{"formula": "rhombohedral Cd2SSe", "sg": "R3m", "xc": "CHGNet 0.3.0+D3(BJ) (machine-learned potential)", "elastic stiffness constant C11 [GPa]": 52.82, "elastic stiffness constant C12 [GPa]": 47.86, "elastic stiffness constant C13 [GPa]": 44.58, "elastic stiffness constant C33 [GPa]": 56.20, "elastic stiffness constant C44 [GPa]": -6.30}
{"formula": "rhombohedral Ag5AsBr2", "sg": "R-3m", "xc": "MACE-MPA-0 (machine-learned potential)", "elastic stiffness constant C11 [GPa]": 43.42, "elastic stiffness constant C12 [GPa]": 40.75, "elastic stiffness constant C13 [GPa]": 30.32, "elastic stiffness constant C33 [GPa]": 46.30, "elastic stiffness constant C44 [GPa]": 7.62}
{"formula": "cubic RuMo2Al", "sg": "Fm-3m", "xc": "MACE-MPA-0 (machine-learned potential)", "remark": "doubtful: the cell is unstable against strain in DFT", "elastic stiffness constant C11 [GPa]": 86.88, "elastic stiffness constant C12 [GPa]": 228.2, "elastic stiffness constant C44 [GPa]": 58.03}
{"formula": "cubic LuCdSn", "sg": "F-43m", "xc": "SevenNet-0 (machine-learned potential)", "elastic stiffness constant C11 [GPa]": 47.93, "elastic stiffness constant C12 [GPa]": 54.79, "elastic stiffness constant C44 [GPa]": 2.01}
{"formula": "cubic Tl2RbBiI6", "sg": "Fm-3m", "xc": "SevenNet-0 (machine-learned potential)", "elastic stiffness constant C11 [GPa]": 35.03, "elastic stiffness constant C12 [GPa]": 11.15, "elastic stiffness constant C44 [GPa]": 0.20}
{"formula": "tetragonal WAl", "sg": "P4/mmm", "xc": "LDA", "remark": "doubtful: the cell is unstable against strain in DFT", "elastic stiffness constant C11 [GPa]": 446.6, "elastic stiffness constant C12 [GPa]": 90.18, "elastic stiffness constant C13 [GPa]": 133.2, "elastic stiffness constant C33 [GPa]": 330.0, "elastic stiffness constant C44 [GPa]": 88.85}
{"formula": "trigonal BaCd2Sb2", "sg": "P-3m1", "case": "on the lattice of BaCd2As2", "xc": "PBEsol", "elastic stiffness constant C11 [GPa]": 125.0, "elastic stiffness constant C12 [GPa]": 75.39, "elastic stiffness constant C13 [GPa]": 63.85, "elastic stiffness constant C33 [GPa]": 105.2, "elastic stiffness constant C44 [GPa]": -2.54}
{"formula": "trigonal Gd2O3", "sg": "P-3m1", "case": "on the lattice of La2O3", "xc": "PET-OMat-S+D3(BJ) (machine-learned potential)", "elastic stiffness constant C11 [GPa]": 129.6, "elastic stiffness constant C12 [GPa]": 58.09, "elastic stiffness constant C13 [GPa]": 40.53, "elastic stiffness constant C33 [GPa]": 108.4, "elastic stiffness constant C44 [GPa]": 37.71}
{"formula": "trigonal IrNi3Si2", "sg": "P-3m1", "xc": "SevenNet-0 (machine-learned potential)", "elastic stiffness constant C11 [GPa]": 286.1, "elastic stiffness constant C12 [GPa]": 262.3, "elastic stiffness constant C13 [GPa]": 164.5, "elastic stiffness constant C33 [GPa]": 306.8, "elastic stiffness constant C44 [GPa]": 39.84}
{"formula": "cubic BaFCl", "sg": "F-43m", "case": "at 4 GPa", "xc": "SevenNet-0+D3(BJ) (machine-learned potential)", "elastic stiffness constant C11 [GPa]": 76.76, "elastic stiffness constant C12 [GPa]": 44.42, "elastic stiffness constant C44 [GPa]": -9.50}
{"formula": "cubic CaGa6", "sg": "Pm-3m", "xc": "MACE-MPA-0 (machine-learned potential)", "remark": "doubtful: the cell is unstable against strain in DFT", "elastic stiffness constant C11 [GPa]": 70.30, "elastic stiffness constant C12 [GPa]": 20.87, "elastic stiffness constant C44 [GPa]": -13.70}
{"formula": "fcc Nb", "xc": "PBEsol", "remark": "doubtful: the cell is unstable against strain in DFT", "elastic stiffness constant C11 [GPa]": -28.05, "elastic stiffness constant C12 [GPa]": 277.5, "elastic stiffness constant C44 [GPa]": -65.31}
{"formula": "Zr2SnHfO8", "sg": "I-42m", "case": "on the lattice of Zr2SnGeO8", "xc": "r2SCAN", "elastic stiffness constant C11 [GPa]": 495.6, "elastic stiffness constant C12 [GPa]": 170.3, "elastic stiffness constant C13 [GPa]": 113.8, "elastic stiffness constant C33 [GPa]": 354.9, "elastic stiffness constant C44 [GPa]": 38.46}
{"formula": "Cs4RuPtF12", "sg": "P-3m1", "xc": "PBE", "elastic stiffness constant C11 [GPa]": 23.12, "elastic stiffness constant C12 [GPa]": 25.53, "elastic stiffness constant C13 [GPa]": 8.66, "elastic stiffness constant C33 [GPa]": 18.66, "elastic stiffness constant C44 [GPa]": 3.30, "max. atomic spin moment m_s [Bohr magnetons]": 1.152}
{"formula": "KCu2BN2", "sg": "I4/mmm", "xc": "PET-OMat-S (machine-learned potential)", "remark": "doubtful: the cell is unstable against strain in DFT", "elastic stiffness constant C11 [GPa]": 41.32, "elastic stiffness constant C12 [GPa]": 135.8, "elastic stiffness constant C13 [GPa]": 72.15, "elastic stiffness constant C33 [GPa]": 158.8, "elastic stiffness constant C44 [GPa]": 28.91}
{"formula": "trigonal BaSiN2", "sg": "P3m1", "xc": "MACE-MPA-0+D3(BJ) (machine-learned potential)", "elastic stiffness constant C11 [GPa]": 76.75, "elastic stiffness constant C12 [GPa]": 72.93, "elastic stiffness constant C13 [GPa]": 28.94, "elastic stiffness constant C33 [GPa]": 207.8, "elastic stiffness constant C44 [GPa]": -19.14}